At the DFT-r2SCAN level, cubic Ga2Pd6La3 [Im-3m, #229] shows a B_0 of 78 GPa. At the DFT-r2SCAN level, orthorhombic Bi2O6Se [Ccce, #68] shows a B_0 of 109 GPa. At the DFT-r2SCAN level, hexagonal Ba3IrC3N3 [P63/m, #176] shows a B_0 of 55 GPa. At the DFT-r2SCAN level, LaCo2Zn [R-3m] shows a B_0 of 84 GPa. According to r2SCAN+U, Ba4Mn3O7(BO3) [Amm2] has a B_0 of 118 GPa. At the DFT-r2SCAN level, ScIrSn [P-62m] shows a B_0 of 134 GPa. At the DFT-r2SCAN level, cryolite (AlNa3F6) shows a B_0 of 58 GPa. According to r2SCAN+U, orthorhombic PtNiZnO4 [Imma, #74] has a B_0 of 177 GPa. At the r2SCAN+U level, rhombohedral NiPbF6 [R-3, #148] shows a B_0 of 32 GPa. At the DFT-r2SCAN level, Hf6FeTe2 [P-62m] shows a B_0 of 128 GPa. According to DFT-r2SCAN, trigonal GaBiTeO6 [P312, #149] has a B_0 of 151 GPa. At the DFT-r2SCAN level, PdAg2Au9 [P4/mmm] shows a B_0 of 146 GPa. According to r2SCAN+U, triclinic MnMgB2O5 [P-1, #2] has a B_0 of 124 GPa. According to DFT-r2SCAN, tetragonal InCo2Ta2Sb [I-42d, #122] has a B_0 of 177 GPa. According to DFT-r2SCAN, orthorhombic PtIrCa [Imma, #74] has a B_0 of 166 GPa. At the DFT-r2SCAN level, triclinic CuGeF6 [P-1, #2] shows a B_0 of 37 GPa.